## Zr2N2Te [P63/mmc], Bi substituting for Te, 1 in 6
DFT (PBEsol) results
substitution energy: 1.4 eV

## InGa3P3As [Amm2], Ge substituting for Ga (next to 1 As and 3 P), 1 in 12
r²SCAN+rVV10 results
remark: doubtful
substitution energy: 1.7 eV